First-principles data

optB88-vdW//rev-vdW-DF2 predicts that the reaction RuOF4(g) + 2 N2H4(g) → Ru(s) + NHNH(g) + N2(g) + H2O(g) + 4 HF(g) (remark: this method missed its lab check, putting depositions too far uphill) has an electronic energy of reaction of -3.41 eV, a reaction free energy at 200 °C with each gas at 1 bar of -6.40 eV, a reaction free energy at 300 °C with each gas at 1 bar of -6.95 eV and a reaction free energy at 400 °C with each gas at 1 bar of -7.50 eV. optB88-vdW//rev-vdW-DF2 gives Mo(C6H6)2(g) + 12 HCOOH(g) → Mo(s) + 24 CO(g) + 18 H2(g) (remark: this method missed its lab check, putting depositions too far uphill) an electronic energy of reaction of 26.14 eV, a reaction free energy at 200 °C with each gas at 1 bar of 1.87 eV, a reaction free energy at 300 °C with each gas at 1 bar of -2.20 eV and a reaction free energy at 400 °C with each gas at 1 bar of -6.29 eV.